Calculated properties

When a free-standing 0.53 nm thick (001) film of TiSi₂ [Cmcm] (3 atomic layers thick, [100] transport direction, T = 300 K) is calculated with PBEsol on rescaled r2SCAN geometries (remark: not checked against measurements), the Sharvin conductance per unit width with EF shifted by -0.2 eV is 5.55 G₀/nm, the Sharvin conductance per unit width with EF shifted by -0.1 eV is 5.81 G₀/nm, the Sharvin conductance per unit width with EF shifted by +0.1 eV is 5.76 G₀/nm and the Sharvin conductance per unit width with EF shifted by +0.2 eV is 5.78 G₀/nm. We ran DFT-r2SCAN on Zn-site Be in GaInZnO₄ [R3m] (ordered model, charge q = 0) and found that its d(Be–O) to the closest O atom is 1.71 angstrom, its Be–O stretching force constant for the nearest O atom is 2.0 eV/Å², its interatomic distance r between Be and its 2nd–4th closest O atoms is 1.75 angstrom, its Be–O stretching force constant for the 2nd to 4th nearest O atoms is 0.9 eV/Å², its separation between beryllium and its 5th closest neighboring oxygen atom is 2.76 angstrom and its spring constant along the line from beryllium to the 5th closest oxygen atom is -0.8 eV/Å². When the reaction of adsorbed AlH₃Cl with adsorbed MoO₂Cl to form adsorbed MoHO₂Cl and AlH₂Cl on Mo(110) is calculated with harmonic transition-state theory on RPBE//rev-vdW-DF2 (remark: the barrier may be far too high, as the path may not begin at the reactant's lowest pose; the path may not begin at the reactant's pose; only an estimate, as no saddle converged), the log10 of the reverse rate constant in s⁻¹ at 300 °C, per site at unit coverages is -0.7. When Zn-doped InAs (F-43m, 6.25% of In sites substituted, 1.1×10²¹ cm⁻³) (periodic dopant array, charge state q = 0, cell fixed to the undoped r2SCAN+rVV10 lattice, no SOC) is calculated with HSE06 on r2SCAN geometries (remark: not checked against measurements), the p/NA is 1 and the theoretical host Eg without dopants is 0.382 eV. When interstitial Si in α-quartz SiO2 [P3221] (net spin 0 μB at charge +2 and 1 μB at charge +1, in a metastable form at charge +2) is calculated with DFT-r2SCAN (remark: such energies were too low in their lab check), the vertical PL energy, conduction band electron captured by the defect at q = +2 is 1.42 eV, the vertical optical ionization energy, electron to the conduction band, initial charge state +1 is 6.11 eV, the vertical emission energy for radiative hole capture at charge state +1 is 0.50 eV and the E_opt (vertical), hole photoionization to the valence band from charge +2 is 5.18 eV. When the gas-phase dissociation BH2(NMe3)⁺ → BH2 + NMe3⁺ is calculated with ωB97M-V//ωB97X-D3(BJ) (remark: not checked against measurements), the energy change on dissociation at 0 K is 4.33 eV. When the reaction Hf(NMe2)4 → C8H23HfN4* + H* (by C-H scission; Hf(NMe2)4 = tetrakis(dimethylamido)hafnium) at a full inhibitor layer of benzaldehyde (bound by benzaldehyde → C7H5O* + ½ H2; 2.5 per nm²) on pristine Ru(0001) (1.57 nm² surface unit cell) is calculated with optB88-vdW//r2SCAN+rVV10 (remark: not checked against measurements; the inhibitors move aside, over an unknown barrier), the transition-state level, with the zero of energy at the separated reactants is -0.65 eV, the barrier height measured from the adsorbed state is 0.45 eV, the shift of the transition-state energy by the inhibitor, inhibited less uninhibited surface, each at its best site is 2.07 eV and the reaction energy to the adsorbed products, relative to the separated reactants is -1.33 eV. When C-site F in 3C-SiC [F-43m] (ground-state configuration in each charge state) is calculated with DFT-HSE06 (remark: it may have changed its form; a charge isn't stable at this strain; not checked against measurements), the formation energy relative to the unstrained crystal at -2% biaxial strain in the (001) plane, most stable orientation, defect charge +2, Fermi energy at the valence band edge is 224 meV and the formation enthalpy change of the defect in charge state +2 with uniaxial loading along [110] to -1% strain, preferred orientation, Fermi energy at the valence-band edge is 154 meV.